- Zn2GeSi2O8 (C2/m): MACE-MPA-0 (machine-learned potential) shear modulus (Hill average) 70.73 GPa, Young's modulus (Hill average) 184.0 GPa, Poisson's ratio (Hill average) 0.301
- Rb3K2CuAs2 (R-3m, rhombohedral): GGA-PBEsol shear modulus (Hill average) 8.73 GPa, Young's modulus (Hill average) 22.59 GPa, elastic constant C11 35.15 GPa, elastic constant C12 13.43 GPa, elastic constant C13 4.78 GPa, elastic constant C33 48.56 GPa
- Zr2CoRh2Ni3 (F222, orthorhombic): PET-OMat-S (machine-learned potential) shear modulus (Hill average) 84.35 GPa, Young's modulus (Hill average) 218.5 GPa, highest zone-centre vibration of the computed cell 245.5 cm⁻¹, energy of mixing from Zr2Rh3Ni3 and Zr2Co3Ni3 in the Pmmm structure 4.170 meV/atom, Poisson's ratio (Hill average) 0.295, longitudinal speed of sound in a polycrystal 5.594 km/s
- In2Ga2PSb3 (Amm2, orthorhombic): MACE-MPA-0 (machine-learned potential) shear modulus (Hill average) 21.82 GPa, Young's modulus (Hill average) 56.65 GPa, Poisson's ratio (Hill average) 0.298, Vickers hardness (empirical estimate) 3.295 GPa, longitudinal speed of sound in a polycrystal 3.816 km/s, transverse speed of sound in a polycrystal 2.047 km/s